{"compound": "amorphous Ga-Zn oxide (Ga:Zn = 5:1)", "system": "Ga atom (bonded to 5 O; 3.20 Å from the defect) at interstitial H (charge -1; as H on metal; nearest metals Ga at 1.5 Å, Ga at 1.8 Å, Ga at 3.0 Å, Ga at 3.1 Å and Ga at 3.2 Å)", "method": "LAK on r²SCAN geometries", "remark": "such values missed their lab check; a learned potential made the glass; usually not the lowest form at this charge", "⁷¹Ga quadrupole coupling C_Q (eQV_zz/h) [MHz]": 16.5}
{"compound": "amorphous InGaZnO4 of low density (5.53 g/cm³)", "system": "O atom (bonded to 4 In; 3.64 Å from the defect) at interstitial H (charge +1; as a hydroxyl; nearest metals Ga at 2.4 Å, Ga at 2.5 Å, In at 2.7 Å, Ga at 2.8 Å and In at 3.5 Å)", "method": "r2SCAN", "remark": "not checked against measurements; a learned potential made the glass; without the cell's charged background, about 0.2 eV higher per unit of positive charge; with the core hole its sign may differ", "initial-state chemical shift of the O 1s binding energy from its mean in the defect-free film [eV]": 0.16, "initial-state O 1s core-level binding energy shift relative to the same atom in the defect-free structure [eV]": 0.10}
{"compound": "antipolar Pbca phase of Hf0.5Zr0.5O2 with Ba substituted on 9.38% of the cation sites and 4.69% of the O sites vacant for charge compensation", "system": "fully relaxed Zr15Hf14Ba3O61 supercell, one special quasi-random structure", "method": "LDA", "remark": "not checked against measurements", "shortest lattice parameter of the pseudocubic cell [angstrom]": 5.027, "pseudocubic lattice parameter bpc, with apc ≤ bpc ≤ cpc [angstrom]": 5.095, "max(apc, bpc, cpc) [angstrom]": 5.229}
{"compound": "AlCp(N(CH3)2)2(ad) → Al(N(CH3)2)2(ad) + Cp(ad) on IrAl(110) (Al/Ir-terminated)", "method": "r²SCAN+rVV10//rev-vdW-DF2", "remark": "this method puts whole depositions too far uphill", "energy change of the surface reaction, each species adsorbed on its own [eV]": -0.19}
{"compound": "dehydrated a-SiO2 (strained, exposed Si sites, 1.4 free OH nm⁻²)", "system": "N atom (bonded to C and N) of intact adsorbed 1,2,4-triazole, surface coverage 0.69 nm⁻²", "method": "r²SCAN ΔSCF on r²SCAN+rVV10 geometries", "remark": "its lab check passed, but had no case like this; one small patch, and a learned potential made the glass; the surface is metastable, as it has a lower form; less sure, as electrons probably drifted into a level that the hole pulls down", "N 1s BE (vs. E_vac of the adsorbate-free surface, one-point calibration to experiment) [eV]": 407.27}
{"compound": "gas-phase reaction Ti(N(CH3)2)4 + C6H5OH → Ti(OC6H5)(N(CH3)2)3 + HN(CH3)2", "system": "second reactant: a molecular model of a phenolic hydroxyl; surface modeled: an oxidised carbon mask, or a resist", "method": "transition-state theory with Eckart tunneling on r²SCAN-D4//ωB97X-D3(BJ)", "remark": "not checked against measurements; overstated, as the saddle lies below the reactants", "log10 of the high-pressure-limit rate constant (cm³ molecule⁻¹ s⁻¹) at 100 °C": -12.8, "log10 of the high-pressure-limit rate constant (cm³ molecule⁻¹ s⁻¹) at 200 °C": -13.5, "log10 of the high-pressure-limit rate constant (cm³ molecule⁻¹ s⁻¹) at 300 °C": -14.0, "log10 of the high-pressure-limit rate constant (cm³ molecule⁻¹ s⁻¹) at 400 °C": -14.3}
{"compound": "single Ru atom on freestanding 1H-MoTe2 monolayer with one Te vacancy in the top Te layer", "method": "RPBE on r²SCAN+rVV10 geometries", "remark": "not checked against measurements; from below, a trap on the path costs more to leave", "out-of-plane diffusion barrier across the sheet from the top side, from the landing site [eV]": 2.89, "Ea for penetration of the sheet from below, from the landing site [eV]": 0.14}
{"compound": "removal of one neutral chlorine atom from SnCl2Br⁺ in vacuum to leave SnClBr⁺", "method": "ωB97M-V//ωB97X-D3(BJ)", "remark": "not checked against measurements", "dissociation energy at 0 K [eV]": 3.08}